First-principles data

Within r²SCAN, Y2In2Al in C2/m is found to have an absorption of a small sphere in water (400 to 700 nm) of 15 μm²/μm³ and an absorption of a small sphere in water (700 to 1350 nm) of 6.6 μm²/μm³. MgWB₄ (magnesium tungsten boride) in #191 was studied in r²SCAN, where its absorption of a small sphere in water (400 to 700 nm) equals 16 μm²/μm³ and its absorption of a small sphere in water (700 to 1350 nm) equals 4.9 μm²/μm³. Within r²SCAN, the Ce-Pd-Ga compound CePd₂Ga₃ in #191 is found to have an absorption of a small sphere in water (400 to 700 nm) of 21 μm²/μm³ and an absorption of a small sphere in water (700 to 1350 nm) of 5.8 μm²/μm³. the V-Mn-Fe compound VMnFe₂ in #216 was studied in r²SCAN, where its absorption of a small sphere in water (400 to 700 nm) equals 11 μm²/μm³ and its absorption of a small sphere in water (700 to 1350 nm) equals 4.3 μm²/μm³. V₄Mo₂Al₃C₃ (vanadium molybdenum aluminum carbide) in #15 was studied in r²SCAN, where its absorption of a small sphere in water (400 to 700 nm) equals 12 μm²/μm³ and its absorption of a small sphere in water (700 to 1350 nm) equals 6.1 μm²/μm³. the La-Ni-Al compound La₁₂Ni₆Al in #204 was studied in r²SCAN, where its absorption of a small sphere in water (400 to 700 nm) equals 18 μm²/μm³ and its absorption of a small sphere in water (700 to 1350 nm) equals 4.4 μm²/μm³. Fe₄Al₃Si (iron aluminum silicide) in #123 was studied in r²SCAN, where its absorption of a small sphere in water (400 to 700 nm) equals 16 μm²/μm³ and its absorption of a small sphere in water (700 to 1350 nm) equals 6.7 μm²/μm³. 6R-CaSi₂ was studied in r²SCAN, where its absorption of a small sphere in water (400 to 700 nm) equals 8.5 μm²/μm³ and its absorption of a small sphere in water (700 to 1350 nm) equals 2.0 μm²/μm³. Within r²SCAN, TaV3Ru4 in R-3m is found to have an absorption of a small sphere in water (400 to 700 nm) of 7.6 μm²/μm³ and an absorption of a small sphere in water (700 to 1350 nm) of 3.7 μm²/μm³. NbVRh2 in P4/mmm was studied in r²SCAN, where its absorption of a small sphere in water (400 to 700 nm) equals 8.8 μm²/μm³ and its absorption of a small sphere in water (700 to 1350 nm) equals 3.9 μm²/μm³. Hf₂SnC MAX phase in #194 was studied in r²SCAN, where its absorption of a small sphere in water (400 to 700 nm) equals 13 μm²/μm³ and its absorption of a small sphere in water (700 to 1350 nm) equals 6.9 μm²/μm³. Hf₂AlGe (hafnium aluminum germanide) in #11 was studied in r²SCAN, where its absorption of a small sphere in water (400 to 700 nm) equals 13 μm²/μm³ and its absorption of a small sphere in water (700 to 1350 nm) equals 6.0 μm²/μm³.